First-principles data

r²SCAN gives a N self-interstitial in beta-Si$_{3}$N$_{4}$ (charge q = +1, host site N (CN 3, d(N–Si) = 1.73 Å)) (remark: such values missed their lab check) a N 1s ΔBE (initial state, defective minus perfect crystal, 2-atom average at 2.9 Å from the defect center) of 0.79 eV, an initial-state N 1s ΔBE referenced to the defect-free host (1 atom, distance to defect center 3.3 Å, algebraic minimum over 2 nonequivalent sites at that distance) of 0.12 eV, a N 1s BE(defective) − BE(pristine), initial state only, single atom, higher-valued of 2 kinds of site at 3.3 Å from the defect centre of 0.84 eV and a N 1s ΔBE (initial state, defective minus perfect crystal, 2-atom average at 3.6 Å from the defect center) of 0.85 eV. PBEsol on r²SCAN geometries predicts that an Cu atom dissolved interstitially in amorphous HfAl$_{2}$O$_{5}$ (net charge +1, Fermi energy at midgap, cell average over ground-state sites) (remark: not checked against measurements; a learned potential made the glass; the glass settled further in some cells) has a solution energy referenced to bulk Cu of 0.96 eV and a solution energy relative to a free Cu atom of -3.11 eV. scalar-relativistic ωB97M-V gives the isolated neutral Ru–Os diatomic system (lowest electronic state found, head-on collision, vs. center-of-mass energy) (remark: not checked against measurements; lacks spin-orbit coupling, which matters here) a turning-point distance for a collision energy of 1 eV of 1.717 angstrom, a turning-point distance for a collision energy of 3 eV of 1.660 angstrom, a turning-point distance for a collision energy of 10 eV of 1.541 angstrom, a turning-point distance for a collision energy of 30 eV of 1.378 angstrom and a turning-point distance for a collision energy of 100 eV of 1.163 angstrom. LAK + Boltzmann transport with a constant mean free path predicts that antifluorite Ir$_{2}$P (cell and coordinates from the r²SCAN meta-GGA) (remark: not checked against measurements; the lattice has imaginary phonons at 295 K in one or more functionals) has an orbital magnetoresistance with the field perpendicular to the current (three-axis average, field × mean free path = 100 T nm) of 0.46 %, an orbital magnetoresistance with the field perpendicular to the current (three-axis average, field × mean free path = 1000 T nm) of 16 %, a three-axis-averaged longitudinal orbital magnetoresistance at Bλ = 100 T·nm of 0.13 % and a three-axis-averaged longitudinal orbital magnetoresistance at Bλ = 1000 T·nm of 3.0 %. r²SCAN-D4//PBE0-D3(BJ) gives the gas-phase reaction Rh(thd)(CO)2 + NH3 → Rh(NH2)(CO)2 + Hthd (thd: 2,2,6,6-tetramethyl-3,5-heptanedionato) (remark: not checked against measurements) a reaction enthalpy at 298 K of 148.5 kJ mol⁻¹. transition-state theory with Eckart tunneling on CCSD(T)//ωB97X-D3(BJ) predicts that the gas-phase abstraction WOF4 + H → WOF3 + HF (remark: not checked against measurements; a large T1 diagnostic; strong spin-orbit coupling is left out; its basis overbinds saddles with such heavy atoms, so the barrier is probably too low) has a log10 k at 100 °C (high-pressure limit, k in cm³ molecule⁻¹ s⁻¹) of -21.3, a log10 k at 200 °C (high-pressure limit, k in cm³ molecule⁻¹ s⁻¹) of -19.6, a log10 k at 300 °C (high-pressure limit, k in cm³ molecule⁻¹ s⁻¹) of -18.2 and a log10 k at 400 °C (high-pressure limit, k in cm³ molecule⁻¹ s⁻¹) of -17.0. r²SCAN predicts that a Ga atom (with a share of the trapped electrons; neighbours O at 1.84, 1.85 and 2.02 Å; nearest metal Ga at 2.51 Å; 1.67 Å from the defect) at an O vacancy (charge 0; the missing O was bonded to 1 In, 2 Ga and 1 Zn; nearest metals Ga at 1.7 Å, Ga at 1.7 Å, Zn at 1.8 Å, In at 2.7 Å and Ga at 3.2 Å) in amorphous In-Ga-Zn oxide (In:Ga:Zn = 1:3:6) (remark: a learned potential made the glass) has a defect-induced increase in the s-electron population of the atom's sphere of 0.06. transition-state theory on r²SCAN+rVV10 gives the reaction MoOF4 → MoF4* + O* at a full inhibitor layer of butanethiol (bound by BuSH → C4H9* + S* + ½ H2; 2.7 per nm²), less one molecule per cell, on bare W(110) (1.48 nm² cell, gas at 10 Pa) (remark: not checked against measurements; with estimated vibrations) a log10 of the pre-exponential factor for the reaction from the adsorbed state in s⁻¹ at 400 °C of 13.2 and a log10(k/s⁻¹) from the adsorbed state at 400 °C of 12.3. r²SCAN ΔSCF on r²SCAN+rVV10 geometries predicts that a Zr atom (in C4H14N3Zr; bonded to 3 N, and to 2 O of the surface) of the adsorbed product of the step O-Zr(NMe2)3* + NH3 → O-Zr(NH2)(NMe2)2* + HNMe2 (earlier: Zr(NMe2)4 binds at O-H and loses NMe2 as HNMe2) on low-cristobalite SiO$_{2}$ (101) facet terminated by single silanols at 4.9/nm² (coverage = 0.61/nm2) (remark: its lab check passed, but had no case like this; its calibration, in a metal, may not carry over; the product may have lower forms; less sure for a transition metal in a compound) has a Zr 3d5/2 binding energy (referenced to the vacuum level of the adsorbate-free surface, calibrated to one measured line) of 186.24 eV. RPBE//r²SCAN+rVV10 gives the etch step (*Ge)2(*GeH)Si(OH) + H2O(g) → (*Ge)(*GeH)Si(OH)2 + *GeH (H2O breaking the Si-Ge back bond) on H/Si$_{0.5}$Ge$_{0.5}$(100)-(2×1) at a coverage of one H on each dimer atom (Si center, neighbors before reaction O (1.66 Å), Ge (2.39 Å), Ge (2.39 Å) and Ge (2.46 Å), scission of the 2.39 Å bond, 1.22 nm² cell) (remark: r2SCAN+rVV10 missed its lab check on barriers; one random arrangement of the alloy) an energy barrier from the adsorbed reactants to the transition state of 1.54 eV, an E(TS) − E(separated reactants) of 1.38 eV and a back-reaction barrier of 1.25 eV. HSE06 ΔSCF on r²SCAN+rVV10 geometries gives a C atom (bonded to 3 H and O) of intact adsorbed MeOH on amorphous Al2O3 with 7.2 OH per nm² (coverage 0.90 per nm²) (remark: one small patch, and a learned potential made the glass; the surface is metastable, as it has a lower form) a C 1s binding energy (referenced to the vacuum level of the adsorbate-free surface, calibrated to one measured line) of 292.61 eV. r²SCAN-D4//ωB97X-D3(BJ) gives the gas-phase dissociative electron attachment e⁻ + ScHEt2 → ScEt2 + H⁻ (remark: not checked against measurements) a thermodynamic threshold energy at 0 K of 2.52 eV. r²SCAN+rVV10 gives the band of the symmetric Si-Cl stretch of Cl bonded to Si (mixed with the motion of the slab's own bonds; Si-Si stretch of Si bonded to three Cl and Si; one mode per cell) at the reacting site after the step SiCl2(g) + Cl* → SiCl3* (at a surface Si atom) on Cl-passivated Si(001)-2×1 (in-plane cell area of 2.4 nm²) (remark: the product may have lower forms; less sure, as it couples to atoms that were held) a contrib. of named motion to band of 37 %. optB86b-vdW on r²SCAN geometries predicts that Ru dissolved in B2 Hf1 (space group P6/mmm) (chemical-potential range limited by precipitation of the pure elements or by vacancies forming spontaneously, without other compounds as competing phases) (remark: not checked against measurements; may not be converged with the cell's size; this route is in doubt) has a Hf-rich equilibrium activation enthalpy of interstitial diffusion, with its most stable site as the zero of energy of 7.50 eV and a B-rich equilibrium activation enthalpy of interstitial diffusion, with its most stable site as the zero of energy of 10.62 eV. r²SCAN-D4//ωB97X-D3(BJ) gives the gas-phase dissociative ionization e⁻ + MgH(OiPr) → MgH⁺ + OiPr + 2 e⁻ (remark: not checked against measurements) a thermodynamic threshold energy at 0 K of 11.04 eV. HSE06 on r²SCAN geometries gives an O atom (of a hydroxyl; neighbours Zn at 1.91 Å (which has 4 O), Ga at 1.98 Å (5 O), Zn at 2.46 Å (5 O); H at 0.995 Å; 1.0 Å from the defect) at interstitial H (charge -1; as a hydroxyl; nearest metals Zn at 2.3 Å, Zn at 2.4 Å, Ga at 2.7 Å, Zn at 2.7 Å and Ga at 2.7 Å) in In-Ga-Zn oxide (amorphous, 2:2:1 metal atomic ratio) (remark: such values missed their lab check; a learned potential made the glass; the structure isn't a minimum in HSE06; metals trap two of the electrons, and in HSE06 such forms are almost never as stable as charge +1; the sign means little, as η is near 1) an electric quadrupole coupling constant C_Q of the O-17 nucleus of 5.15 MHz and an electric-field-gradient (EFG) asymmetry η of 0.88. rev-vdW-DF2 gives the BC/Mo(321) adsorption system (remark: this method missed its lab check) a formation energy w.r.t. BH$_{3}$(g) + CH$_{4}$(g) + H$_{2}$(g) of -0.88 eV. transition-state theory on r²SCAN+rVV10 (no better than guessing on published processes) predicts that the initial uptake of pentakis(dimethylamido)tantalum after the inhibitor (dimethylamino)trimethylsilane (100 Pa; a full layer wherever it stays) on bare Ru(0001) as against amorphous SiO$_{2}$ with 4.1 × 10¹⁴ OH/cm² (under 10 Pa of precursor) (remark: this method missed its lab check on sticking probabilities; first steps on ideal surfaces, not a film's selectivity; one patch of a glass that a learned potential made; the slab has a lower form; this approach missed its lab check on selectivity; uptake on Ru(0001) may be too high; uptake on SiO2 may be too high) has a log10 of the relative uptake rate on Ru(0001) versus SiO$_{2}$ at 150 °C of 30.7 and a log10 of the relative uptake rate on Ru(0001) versus SiO$_{2}$ at 250 °C of 24.6. ωB97M-V without VV10//ωB97X-D3(BJ) gives gaseous MoCl4(OiPr) (name: tetrachloro(isopropoxo)molybdenum) a μ$_{tot}$ of 5.40 D. harmonic transition-state theory on r²SCAN+rVV10//rev-vdW-DF2 gives dissociation of adsorbed RuCl(CO)$_{3}$ into Ru(CO)$_{3}$* and Cl* on Al-terminated RuAl(100) (remark: the same calculation in rev-vdW-DF2 missed its lab check on barriers) a log10 of the forward rate constant in s⁻¹ at 200 °C of 12.2, a log10 of the forward rate constant in s⁻¹ at 300 °C of 12.5, a log10 of the forward rate constant in s⁻¹ at 400 °C of 12.8 and a log10 of the reverse reaction rate per site in s⁻¹ at unit coverages and 300 °C of 0.4. rev-vdW-DF2 predicts that the reaction Hf(HN(CH3)2)(N(CH3)2)(NH)* → Hf(N(CH3)2)(NH)* + HN(CH3)2* on Hf/N-terminated HfN(100) (remark: this method missed its lab check; the program warned about an electronic state) has a barrier height from the adsorbed reactant to the transition state of 0.79 eV. one-shot HSE06 on r²SCAN+rVV10 orbitals and geometries gives an m-ZrO$_{2}$ (001) slab in vacuum (P21/c, 6 cation layers) (each surface carrying 4 added H$_{2}$O per 27 Å²) (remark: not checked against measurements; some molecules are loosely bound and turn easily; sensitive to the arrangement of H) an IE shift vs. bare film (from bulk E$_{v}$, avg. of both faces) of -0.79 eV. r²SCAN gives an extra Sr atom in amorphous Si3N4 (charge +2, Fermi level at mid-gap, mean over cells' lowest sites) (remark: not checked against measurements; a learned potential made the glass; the guest binds to a flaw of the glass in some cells) a solution energy referenced to bulk Sr of -1.21 eV and a solution energy relative to a free Sr atom of -3.04 eV. HSE06 gives Nd-doped tetragonal (P42/nmc) ZrO$_{2}$ with Nd on 18.8% of cation sites and compensating vacancies on 4.69% of O sites (unstressed, disorder represented by a single Zr$_{26}$Nd$_{6}$O$_{61}$ quasirandom cell) (remark: not checked against measurements; the tetragonal cell is distorted, and is tetragonal only on average; nearer to cubic than to tetragonal) a shortest axis of the pseudocubic unit cell of 5.177 angstrom, a b$_{pc}$ (a$_{pc}$ ≤ b$_{pc}$ ≤ c$_{pc}$) of 5.187 angstrom and a longest cell edge in the pseudocubic setting of 5.201 angstrom.